## PuZn2 (Fd-3m)
DFT (LDA) results
net magnetic moment: 1.79 μB per atom

## Rb2CaMgSb2 (P-4m2), neutral Ca vacancy, 24-atom cell
DFT-PBEsol results
remark: doubtful: the moment doesn't fit the electron count, so bands are partly filled on this k-mesh
calculated widest gap near the Fermi level: 0.763 eV
calculated gap between filled and empty levels: 0.000 eV

## intermetallic Ta5Ru6Pt (001) (Immm, no. 71), 12.7-Å-thick slab
DFT-r2SCAN results
surface energy: 2.88 J/m²

## CsRbCd2P2 (cesium rubidium cadmium phosphide) (P-3m1, no. 164)
DFT (LDA) results
remark: without LO-TO splitting
highest zone-center phonon frequency: 291 cm⁻¹

## CoOsF6 (cobalt osmium fluoride) (R-3, no. 148), (11-20) facet, 13.0-Å-thick slab
DFT-r2SCAN results
remark: doubtful: the reference from which the result counts may be unsound
surface energy: 0.77 J/m²

## intermetallic TiRh2Al (I4/mmm, no. 139)
DFT-r2SCAN results
density of states within about 0.2 eV of the Fermi level: 0.328 states/eV per atom
mean Fermi velocity: 5.408 10⁵ m/s

## ordered Sc0.75In0.25N (Pmmn, no. 59)
DFT-HSE06 results
remark: doubtful: it includes the strain energy of another functional's geometry
formation energy: -1.49 eV per atom

## lithium hexafluoroplumbate (Li2PbF6) (R3, no. 146), neutral F vacancy defect (Vac(F)) (site 2 of 2), 36 atoms per supercell
DFT-HSE06 results
mean outward shift of the defect site's first shell of neighbours: 0.162 Å
largest shift of a host atom: 0.358 Å

## Hf2Zr2SSe7 (P3m1, no. 156), As atom occupying a Se lattice site (As(Se)) (site 2 of 7), on 1 of 28 sublattice sites
r2SCAN+D3(BJ) results
lattice constant a: 3.754 Å
lattice constant c: 24.33 Å
mean distance from the doped site to its 3 nearest neighbours: 2.688 Å
change in volume per atom: -1.102 %

## intermetallic Au6Ag5In, (001) slab, film thickness ca. 12 Å, Miller indices {110} in the underlying tetragonal lattice, Cu substitution at the outermost Au positions
DFT-PBEsol results
mean distance to the nearest neighbour: 2.743 Å
height between the outermost atoms: 10.09 Å
distance from a replaced site to the nearest atom of the rest of the film: 2.631 Å

## delafossite AgAlO2 (R-3m), Br substituting for O, 1 in 14
DFT-HSE06 results
substitution energy: 5.17 eV

## MgHfSb (magnesium hafnium antimonide) (P4/nmm, no. 129)
DFT-PBEsol results
bulk modulus: 79 GPa

## InGa3Al2N6 (indium gallium aluminum nitride) (C2, no. 5), (100) facet, 4.8-Å-thick slab
r2SCAN+D3(BJ) results
electron affinity: 4.12 eV

## Mo2V2S3Te5 (P3m1), neutral S vacancy (site 2 of 3), 36-atom cell, from the pure elements
PET-OMat-S (machine-learned potential) results
remark: doubtful: it includes the strain energy of another functional's geometry
formation energy: 1.46 eV

## intermetallic HfPd2In (P4/mmm, no. 123), Pb atom occupying an In lattice site (Pb(In)), at a (001) biaxial strain of +1.6% (ordered structure's axes), site fraction 1/8
DFT-PBEsol results
substitution energy: 0.41 eV

## Ba2SrIn2As3P (Cm, no. 8)
DFT-HSE06 results
calculated band gap: 0.79 eV

## Pb7SnS6Se2 (P-1, no. 2)
DFT-PBEsol results
calculated gap between filled and empty levels: 0.024 eV

## potassium manganese chloride (KMnCl3) (P-1, no. 2)
DFT-r2SCAN results
largest spin moment on one atom: 4.380 μB
observed: KMnCl3 (α, Pnma): ordered moment = 4.6 μB (for Mn)

## Zr3FeN (zirconium iron nitride) (Cmcm, no. 63), (110) facet, 12.5-Å-thick slab
r2SCAN+rVV10 results
density of states within about 0.2 eV of the Fermi level: 0.684 states/eV per atom

## CsRb2CdF5 (cesium rubidium cadmium fluoride) (Immm, no. 71)
DD-r2SCANH results
calculated band gap: 9.31 eV

## HfTiSnS6, neutral S vacancy (site 1 of 2) in a sheet, 36-atom cell, from the pure elements
DFT-PBEsol results
formation energy: 1.01 eV

## ordered GaAs0.25Sb0.75 (Cm, no. 8), neutral As vacancy defect (Vac(As)) (site 1 of 2), 32 atoms per supercell
DFT-HSE06 results
calculated gap between filled and empty levels: 0.000 eV

## rubidium copper trichloride (RbCuCl3) (I4/mmm, no. 139), (100) facet, 13.6-Å-thick slab
DFT-r2SCAN results
mean distance to the nearest neighbour: 2.451 Å
distance between the film's outermost nuclei: 13.42 Å
shortest distance between two atoms: 2.156 Å

## intermetallic Ca3Mg7Ag4 (C2/m, no. 12), Al atom occupying a Mg lattice site (Al(Mg)) (site 2 of 4), on 1 of 21 sublattice sites
DFT-PBEsol results
density of states within about 0.4 eV of the Fermi level: 0.526 states/eV per atom